When Be2W [#227] is calculated with time-dependent LDA, the main peak of electron energy loss by TDDFT is 22.9 eV. We ran time-dependent LDA on hexagonal LaCl3 [#176] and found that its main peak of electron energy loss by TDDFT is 26.0 eV. When Rh3Tc4B4 [#69] is calculated with time-dependent LDA, the main peak of electron energy loss by TDDFT is 27.9 eV. We ran time-dependent LDA on LiUCl6 [R-3] and found that its main peak of electron energy loss by TDDFT is 23.1 eV. When AlRu2Sc [#123] is calculated with time-dependent r2SCAN, the main peak of electron energy loss by TDDFT is 22.2 eV. When AlLiCl4 [#7] is calculated with time-dependent LDA, the main peak of electron energy loss by TDDFT is 19.6 eV. We ran time-dependent LDA on AlV5 [#164] and found that its main peak of electron energy loss by TDDFT is 20.3 eV. We ran time-dependent LDA on MnTc2Si [#225] and found that its main peak of electron energy loss by TDDFT is 25.7 eV.